Crystal  Space group  Functional  Result
Cs2Cu2NpTe4  C2/m  r2SCAN+rVV10  cell volume per atom 33 Å3/atom
Tl2La2PaS6  C2/m  r2SCAN+rVV10 shifted to the HSE06 gap  refractive index (589 nm, nearly ⊥ ab plane) 2.40; refractive index at 589 nm for light polarized along b 2.69; refractive index at 589 nm for light polarized at 3° to a 2.69